r2SCAN on r2SCAN+rVV10 geometries predicts that one CO2 molecule in non-crystalline SiOCN with 11 atom % H (represented by Si40O40N18C10H14) (guest in the most stable position of one cell, its centre 2.93 Å from the nearest atom of the empty glass, nearest guest–host pair O–H at 2.40 Å) (remark: not checked against measurements; the glass is a bond-switching model; for the intact gas, which may also react with the glass) has a solution energy (from the free gas, negative if bound) of -0.24 eV.
HISS gives a Ru_Zr center in monoclinic zirconium oxide (net magnetization 0 μB (q = -2), 1 μB (q = -3)) (remark: one charge is never the lowest (negative U)) a mass-weighted displacement ΔQ between the charge states (-2/-3) of 10.56 amu^½ Å and a largest displacement of an atom between the charge states (-2/-3) of 0.99 Å.
rev-vdW-DF2 predicts that the reaction of adsorbed SiN(CH3)2 with adsorbed H to give adsorbed HN(CH3)2 and adsorbed Si on the Si-terminated (111) surface of NiSi2 (remark: the saddle is only one stage's, and another may be higher; DFT didn't follow the whole path) has a N-Si distance in the transition state (breaking bond) of 1.84 Å, a N-H distance in the transition state (forming bond) of 1.44 Å, a magnitude of the transition state's imaginary frequency (rigid slab) of 1009 cm-1, a net Bader charge on the adsorbate in the transition state of 0.01 e and a zero-point correction to the forward barrier of -0.06 eV.
harmonic free energies on RPBE//rev-vdW-DF2 predicts that adsorbed NH3 on the (111) surface of platinum (supercell area of 1.29 nm²) (remark: rough, and ignores reactions) has an equilibrium coverage (200 °C, under 10 Pa of NH3) of 0.0 per nm², an equilibrium coverage (300 °C, under 10 Pa of NH3) of 0.0 per nm² and an equilibrium coverage (400 °C, under 10 Pa of NH3) of 0.0 per nm².
PBEsol predicts that Pd_2 supported on bare W2N(001) with the tetragonal β-Mo2N structure (remark: the surface is metastable, as it has a lower form; the same calculation in r2SCAN+rVV10 missed its lab check; reactions weren't searched for, so a lower one may exist) has an energy of a form that breaks surface bonds, relative to the lowest intact form of -1.17 eV.
optB88-vdW//rev-vdW-DF2 predicts that a (111)-oriented surface of rhodium aluminide in Pm-3m, No. 221 (outer planes as cut: Rh/Al/Rh/Al at depths of 0.0/0.9/1.7/2.6 Å) (remark: not checked against measurements) has a surface energy (at mid-range chemical potentials) of 2.44 J/m².
transition-state theory on rev-vdW-DF2//r2SCAN+rVV10 (no better than guessing on published processes) gives the initial uptake of MoCl5 after the inhibitor 3-hexyne (100 Pa; a full layer wherever it stays) on bare Mo(110) versus AlN(0001), with NH2 on three in four of the top Al atoms and NH3 on the rest (precursor at 10 Pa) (remark: this method missed its lab check on sticking probabilities; first steps on ideal surfaces, not a film's selectivity; the limits are for a further step that takes 1 s or no time; this approach missed its lab check on selectivity; uptake on AlN may be too low; uptake on Mo(110) is rough) a lower limit of log10 of the uptake rate on Mo(110) over that on AlN (250 °C) of 1.7, a lower limit of log10 of the uptake rate on Mo(110) over that on AlN (400 °C) of -1.7, a lower limit of log10 of the uptake rate on Mo(110) over that on AlN (550 °C) of -3.8, a upper limit of log10 of the uptake rate on Mo(110) over that on AlN (250 °C) of 4.5, a upper limit of log10 of the uptake rate on Mo(110) over that on AlN (400 °C) of 3.9 and a upper limit of log10 of the uptake rate on Mo(110) over that on AlN (550 °C) of 3.3.
rev-vdW-DF2 gives a 5-atom Ag cluster on α-cristobalite SiO2(101) with 4.9 single silanols per nm² (lowest form found, unreacted with the surface) (remark: the same calculation in r2SCAN+rVV10 missed its lab check; may include a change of the surface itself) an energy to detach one atom as an isolated adatom of 1.41 eV.
r2SCAN predicts that ZrSi2-type LuGe2 (remark: not checked against measurements) has a Fermi surface area summed over both spins of 23.6 Å⁻², a mean Fermi velocity of 8.85 ×10⁵ m/s and a density of states at the Fermi level of 0.377 states/(eV atom).
PBEsol gives the band of the Mo-N stretch of N bonded to Mo and Si (mixed with the Si-N stretch of N bonded to Mo and Si; one mode per cell) at the reacting site after the step N-MoCl4* + NH3 → N-MoCl3(NH2)* + HCl (earlier: MoCl5 binds at N-H and loses Cl as HCl; one surface proton had also moved) on β-Si3N4(0001) with 6.0 NH2/nm² and 6.0 NH/nm² (1.5 nm² surface cell) (remark: the product may have lower forms) a mean length of the stretching bonds of 1.759 Å.
ωB97M-V/SMD//B3LYP-D4 with no outer waters predicts that the aqueous half-reaction [MoOF3(OH)(H2O)] + H⁺ + e⁻ ⇌ [MoOF3(H2O)2] (remark: this method missed its lab check; the method's mean absolute error on like measurements is 0.49 V) has a standard reduction potential vs SHE of 0.82 V.
RPBE//r2SCAN+rVV10 predicts that the etch step (*Si)2GeF2 + F2(g) → (*Si)GeF3 + *SiF (F2 breaking the Ge-Si back bond; once the site has reacted with 1 F2) on Si0.5Ge0.5(100)-(2×1) with one F per dimer atom (initial Ge site coordination: 2 F at 1.72/1.77 Å + 2 Si at 2.39/2.40 Å, A_cell = 1.22 nm²) (remark: not checked against measurements; one random arrangement of the alloy) has a reaction energy (from the separated reactants to the product) of -5.43 eV and a reaction energy (from the separated reactants to the product, at the best site found) of -5.86 eV.